| crystal | symmetry | case | functional | frequency of the lowest Γ-point optical mode (negative values denote imaginary frequencies) [1/cm] |
|---|---|---|---|---|
| LaFeO3 | Imma | - | PET-OMat-S (machine-learned potential) | 87.46 |
| ScLiSTe | #156 | in the LiLuSTe lattice | HISS | 113.3 |